amorphous ternary oxide containing indium and gallium in a mole ratio of 1 to 2, In atom (bonded to 5 O and 1 H; to 5 O without the defect; 2.38 Å from the defect) at interstitial H (charge -1; as H on metal; nearest metals Ga at 1.8 Å, In at 2.1 Å, In at 2.4 Å, In at 3.3 Å and Ga at 3.5 Å) / r2SCAN meta-GGA (remark: such values missed their lab check, which had only other elements; a learned potential made the glass; usually not the lowest form at this charge; includes a lasting rearrangement of the glass) / quadrupole coupling constant C_Q of ¹¹⁵In: -233 MHz / electric-field-gradient (EFG) asymmetry η: 0.88
amorphous ternary oxide containing indium and zinc in a mole ratio of 1 to 1, In atom (bonded to 5 O; 3.66 Å from the defect) at interstitial H (charge -1; as H on metal; nearest metals Zn at 1.7 Å, In at 1.9 Å, Zn at 2.9 Å, Zn at 3.3 Å and Zn at 3.4 Å) / HSE06 on r2SCAN geometries (remark: such values missed their lab check, which had only other elements; a learned potential made the glass; usually not the lowest form at this charge; includes a lasting rearrangement of the glass) / quadrupole coupling constant C_Q of ¹¹⁵In: -214 MHz
a-In–Ga–Zn–O with cation ratio In:Ga:Zn = 3:2:1, In atom (bonded to 6 O; to 7 O without the defect; 2.96 Å from the defect) at interstitial H (charge +1; as a hydroxyl; nearest metals Ga at 2.4 Å, In at 2.5 Å, In at 2.8 Å, In at 2.9 Å and In at 3.0 Å) / HSE06 on r2SCAN geometries (remark: such values missed their lab check, which had only other elements; a learned potential made the glass) / quadrupole coupling constant C_Q of ¹¹⁵In: -299 MHz
a-In–Ga–Zn–O with cation ratio In:Ga:Zn = 1:2:1, In atom (bonded to 5 O and 1 H; to 5 O without the defect; 1.95 Å from the defect) at an O vacancy holding one H (charge -1; as H on metal; the missing O was bonded to 1 In and 2 Ga; nearest metals Ga at 1.9 Å, In at 2.0 Å, Ga at 2.5 Å, Zn at 2.7 Å and In at 3.1 Å) / HSE06 on r2SCAN geometries (remark: such values missed their lab check, which had only other elements; a learned potential made the glass; metals trap two of the electrons, and in HSE06 such forms are almost never as stable as charge +1; includes a lasting rearrangement of the glass) / quadrupole coupling constant C_Q of ¹¹⁵In: -258 MHz
amorphous ternary oxide containing indium and zinc in a mole ratio of 1 to 2, In atom (bonded to 6 O; 2.85 Å from the defect) at interstitial H (charge -1; as H on metal; nearest metals In at 1.9 Å, In at 2.0 Å, Zn at 2.8 Å, In at 2.9 Å and Zn at 3.1 Å) / HSE06 on r2SCAN geometries (remark: such values missed their lab check, which had only other elements; a learned potential made the glass; usually not the lowest form at this charge; the sign means little, as η is near 1) / quadrupole coupling constant C_Q of ¹¹⁵In: 371 MHz
amorphous ternary oxide containing indium and zinc in a mole ratio of 2 to 1, In atom (bonded to 5 O; 3.96 Å from the defect) at an O vacancy holding one H (charge +1; as H on metal; the missing O was bonded to 4 In; nearest metals In at 1.9 Å, In at 2.4 Å, In at 2.4 Å, In at 2.8 Å and Zn at 3.5 Å) / HSE06 on r2SCAN geometries (remark: such values missed their lab check, which had only other elements; a learned potential made the glass) / quadrupole coupling constant C_Q of ¹¹⁵In: 447 MHz
amorphous In-Ga-Zn oxide (In:Ga:Zn = 5:1:3), In atom (with a share of the trapped electrons; neighbours O at 2.10, 2.24, 2.25 and 2.33 Å; nearest metal Zn at 2.58 Å; 2.61 Å from the defect) at interstitial H (charge -1; as a hydroxyl; nearest metals In at 2.5 Å, In at 2.6 Å, In at 2.6 Å, Ga at 2.7 Å and Zn at 3.0 Å) / r2SCAN meta-GGA (remark: such values missed their lab check, which had only other elements; a learned potential made the glass; it may ionize in a larger cell; metals trap two of the electrons, and in HSE06 such forms are almost never as stable as charge +1) / quadrupole coupling constant C_Q of ¹¹⁵In: 217 MHz / electric-field-gradient (EFG) asymmetry η: 0.67
amorphous ternary oxide containing indium and gallium in a mole ratio of 2 to 1, In atom (bonded to 6 O at 2.10 to 2.43 Å), undefected host, quenched structure no. 8 / HSE06 on r2SCAN geometries (remark: such values missed their lab check, which had only other elements; a learned potential made the glass) / quadrupole coupling constant C_Q of ¹¹⁵In: -210 MHz
amorphous ternary oxide containing indium and zinc in a mole ratio of 5 to 1, In atom (bonded to 4 O; to 5 O without the defect; 3.58 Å from the defect) at interstitial H (charge -1; as H on metal; nearest metals In at 1.9 Å, In at 2.0 Å, Zn at 2.7 Å, In at 2.9 Å and In at 3.5 Å) / HSE06 on r2SCAN geometries (remark: such values missed their lab check, which had only other elements; a learned potential made the glass; usually not the lowest form at this charge; includes a lasting rearrangement of the glass) / quadrupole coupling constant C_Q of ¹¹⁵In: 184 MHz
amorphous ternary oxide containing indium and gallium in a mole ratio of 1 to 5, In atom (bonded to 5 O at 2.10 to 2.20 Å), undefected host, quenched structure no. 4 / HSE06 on r2SCAN geometries (remark: such values missed their lab check, which had only other elements; a learned potential made the glass; the sign means little, as η is near 1) / quadrupole coupling constant C_Q of ¹¹⁵In: 158 MHz
amorphous ternary oxide containing indium and gallium in a mole ratio of 3 to 1, In atom (bonded to 6 O; 3.71 Å from the defect) at an O vacancy (charge +2; the missing O was bonded to 2 In and 2 Ga; nearest metals Ga at 2.3 Å, In at 2.3 Å, Ga at 2.4 Å, In at 2.6 Å and Ga at 3.4 Å) / LAK on r2SCAN geometries (remark: such values missed their lab check, which had only other elements; a learned potential made the glass; includes a lasting rearrangement of the glass) / quadrupole coupling constant C_Q of ¹¹⁵In: -175 MHz
a-In–Ga–Zn–O with cation ratio In:Ga:Zn = 2:1:3, In atom (bonded to 5 O and 1 H; to 6 O without the defect; 1.96 Å from the defect) at an O vacancy holding one H (charge +1; as H on metal; the missing O was bonded to 1 In, 1 Ga and 1 Zn; nearest metals Zn at 1.9 Å, In at 2.2 Å, In at 3.0 Å, Zn at 3.1 Å and Zn at 3.1 Å) / LAK on r2SCAN geometries (remark: such values missed their lab check, which had only other elements; a learned potential made the glass; includes a lasting rearrangement of the glass) / quadrupole coupling constant C_Q of ¹¹⁵In: -260 MHz
amorphous In-Ga-Zn oxide (In:Ga:Zn = 1:4:1), In atom (bonded to 5 O; 3.99 Å from the defect) at an O vacancy holding two H (charge +2; as one H on metal and a hydroxyl; the missing O was bonded to 2 Ga and 1 Zn; nearest metals Ga at 1.8 Å, Ga at 1.9 Å, Zn at 2.6 Å, Ga at 2.9 Å and Ga at 3.7 Å) / LAK on r2SCAN geometries (remark: such values missed their lab check, which had only other elements; a learned potential made the glass) / quadrupole coupling constant C_Q of ¹¹⁵In: -134 MHz
a-In–Ga–Zn–O with cation ratio In:Ga:Zn = 5:1:6, In atom (bonded to 5 O; 2.82 Å from the defect) at an O vacancy holding one H (charge +1; as H on metal; the missing O was bonded to 3 In and 1 Ga; nearest metals Ga at 1.7 Å, In at 2.4 Å, In at 2.4 Å, In at 2.8 Å and Zn at 3.5 Å) / HSE06 on r2SCAN geometries (remark: such values missed their lab check, which had only other elements; a learned potential made the glass) / quadrupole coupling constant C_Q of ¹¹⁵In: 273 MHz
a-In–Ga–Zn–O with cation ratio In:Ga:Zn = 3:1:1, In atom (neighbours O at 2.10, 2.12, 2.16, 2.16, 2.18 and 2.59 Å; nearest metal Zn at 2.90 Å; 2.96 Å from the defect) at interstitial H (charge +1; as a hydroxyl; nearest metals Ga at 2.4 Å, Zn at 2.4 Å, Zn at 2.7 Å, In at 3.0 Å and In at 3.2 Å) / HSE06 on r2SCAN geometries (remark: such values missed their lab check, which had only other elements; a learned potential made the glass) / quadrupole coupling constant C_Q of ¹¹⁵In: 155 MHz / electric-field-gradient (EFG) asymmetry η: 0.43
a-In–Ga–Zn–O with cation ratio In:Ga:Zn = 10:1:1, In atom (with a share of the trapped electrons; neighbours O at 2.08, 2.17 and 2.19 Å; nearest metal In at 2.93 Å; 2.66 Å from the defect) at interstitial H (charge -1; as a hydroxyl; nearest metals In at 2.6 Å, In at 2.6 Å, In at 2.7 Å, In at 2.8 Å and In at 3.1 Å) / HSE06 on r2SCAN geometries (remark: such values missed their lab check, which had only other elements; a learned potential made the glass; it may ionize in a larger cell; metals trap two of the electrons, and in HSE06 such forms are almost never as stable as charge +1) / quadrupole coupling constant C_Q of ¹¹⁵In: -380 MHz / electric-field-gradient (EFG) asymmetry η: 0.14
amorphous ternary oxide containing indium and gallium in a mole ratio of 1 to 1, In atom (with a share of the trapped electrons; neighbours O at 2.06, 2.11 and 2.24 Å; nearest metal In at 2.79 Å; 4.55 Å from the defect) at interstitial H (charge -1; as a hydroxyl; nearest metals Ga at 2.3 Å, Ga at 2.6 Å, In at 2.6 Å, Ga at 2.7 Å and In at 2.7 Å) / HSE06 on r2SCAN geometries (remark: such values missed their lab check, which had only other elements; a learned potential made the glass; metals trap two of the electrons, and in HSE06 such forms are almost never as stable as charge +1; includes a lasting rearrangement of the glass) / quadrupole coupling constant C_Q of ¹¹⁵In: 431 MHz / electric-field-gradient (EFG) asymmetry η: 0.34
amorphous In2O3, In atom (neighbours O at 2.04, 2.07, 2.19, 2.19 and 2.30 Å; nearest metal In at 3.01 Å; 3.29 Å from the defect) at an O vacancy (charge +2; the missing O was bonded to 3 In; nearest metals In at 2.3 Å, In at 2.4 Å, In at 3.3 Å, In at 3.4 Å and In at 4.0 Å) / LAK on r2SCAN geometries (remark: such values missed their lab check, which had only other elements; a learned potential made the glass; includes a lasting rearrangement of the glass) / quadrupole coupling constant C_Q of ¹¹⁵In: 284 MHz / electric-field-gradient (EFG) asymmetry η: 0.83
a-In–Ga–Zn–O with cation ratio In:Ga:Zn = 2:1:1, In atom (bonded to 6 O; 3.43 Å from the defect) at an O vacancy holding one H (charge +1; as H on metal; the missing O was bonded to 1 In and 2 Ga; nearest metals Ga at 1.7 Å, Ga at 2.2 Å, In at 2.3 Å, In at 3.0 Å and Zn at 3.4 Å) / r2SCAN meta-GGA (remark: such values missed their lab check, which had only other elements; a learned potential made the glass) / quadrupole coupling constant C_Q of ¹¹⁵In: -176 MHz / electric-field-gradient (EFG) asymmetry η: 0.47
amorphous In-Ga-Zn oxide (In:Ga:Zn = 4:1:1), In atom (with a share of the trapped electrons; neighbours O at 2.12 and 2.16 Å; H at 1.82 Å; nearest metal In at 2.86 Å; 1.44 Å from the defect) at an O vacancy holding one H (charge -1; as H on metal; the missing O was bonded to 3 In; nearest metals In at 1.4 Å, In at 2.2 Å, In at 2.6 Å, In at 3.6 Å and Ga at 3.8 Å) / LAK on r2SCAN geometries (remark: such values missed their lab check, which had only other elements; a learned potential made the glass; metals trap two of the electrons, and in HSE06 such forms are almost never as stable as charge +1; includes a lasting rearrangement of the glass) / quadrupole coupling constant C_Q of ¹¹⁵In: -318 MHz / electric-field-gradient (EFG) asymmetry η: 0.66
a-In–Ga–Zn–O with cation ratio In:Ga:Zn = 3:1:2, In atom (bonded to 6 O; to 5 O without the defect; 3.88 Å from the defect) at an O vacancy (charge 0; the missing O was bonded to 4 In; nearest metals In at 2.0 Å, In at 2.1 Å, In at 2.2 Å, In at 2.6 Å and Ga at 3.5 Å) / LAK on r2SCAN geometries (remark: such values missed their lab check, which had only other elements; a learned potential made the glass; includes a lasting rearrangement of the glass) / quadrupole coupling constant C_Q of ¹¹⁵In: -180 MHz
a-In–Ga–Zn–O with cation ratio In:Ga:Zn = 2:3:1, In atom (bonded to 5 O and 1 H; to 5 O without the defect; 2.00 Å from the defect) at an O vacancy with one H 5.5 Å away (charge +1; as H on metal; the missing O was bonded to 1 In and 2 Ga; the metals nearest to the vacant site are Ga at 1.8 Å, Ga at 2.1 Å, In at 2.3 Å, Ga at 2.8 Å and Ga at 3.3 Å) / LAK on r2SCAN geometries (remark: such values missed their lab check, which had only other elements; a learned potential made the glass) / quadrupole coupling constant C_Q of ¹¹⁵In: 83 MHz
a-InGaZnO4 obtained at a quenching rate of 3 K ps⁻¹, In atom (bonded to 5 O; 2.19 Å from the defect) at an O vacancy (charge +2; the missing O was bonded to 2 In and 2 Zn; nearest metals Zn at 2.1 Å, In at 2.2 Å, In at 2.3 Å, Zn at 2.5 Å and Ga at 2.7 Å) / r2SCAN meta-GGA (remark: such values missed their lab check, which had only other elements; a learned potential made the glass; includes a lasting rearrangement of the glass; the sign means little, as η is near 1) / quadrupole coupling constant C_Q of ¹¹⁵In: -201 MHz / electric-field-gradient (EFG) asymmetry η: 0.90
amorphous In-Zn oxide (In:Zn = 1:5), In atom (bonded to 5 O; 3.34 Å from the defect) at an O vacancy (charge +2; the missing O was bonded to 1 In and 3 Zn; nearest metals Zn at 1.7 Å, Zn at 1.9 Å, Zn at 2.5 Å, In at 2.7 Å and Zn at 3.3 Å) / r2SCAN meta-GGA (remark: such values missed their lab check, which had only other elements; a learned potential made the glass; includes a lasting rearrangement of the glass) / quadrupole coupling constant C_Q of ¹¹⁵In: 135 MHz / electric-field-gradient (EFG) asymmetry η: 0.72
amorphous In-Zn oxide (In:Zn = 1:3), In atom (bonded to 6 O at 2.10 to 2.37 Å), defect-free, quenched sample 6 / r2SCAN meta-GGA (remark: such values missed their lab check, which had only other elements; a learned potential made the glass; the sign means little, as η is near 1) / quadrupole coupling constant C_Q of ¹¹⁵In: 239 MHz / electric-field-gradient (EFG) asymmetry η: 0.93
a-In–Ga–Zn–O with cation ratio In:Ga:Zn = 2:1:2, In atom (bonded to 5 O; 2.91 Å from the defect) at an O vacancy (charge 0; the missing O was bonded to 1 In, 1 Ga and 1 Zn; nearest metals Ga at 1.7 Å, Zn at 1.8 Å, Zn at 2.6 Å, In at 2.9 Å and Ga at 3.7 Å) / r2SCAN meta-GGA (remark: such values missed their lab check, which had only other elements; a learned potential made the glass) / quadrupole coupling constant C_Q of ¹¹⁵In: 210 MHz / electric-field-gradient (EFG) asymmetry η: 0.19